One HF molecule in SiO2 with an amorphous structure (static, min.-energy site, 1 cell, d(center–nearest atom) = 2.58 Å in pristine glass, min. contact d(H···O) = 1.67 Å) was studied in r2SCAN+rVV10 (remark: a learned potential made the glass), where its molecular Bader charge equals -0.04 e, its molecular bond distance d_mol equals 0.950 Å, its Δr_max of the host atoms equals 0.08 Å and its glass deformation energy E_def equals 0.05 eV.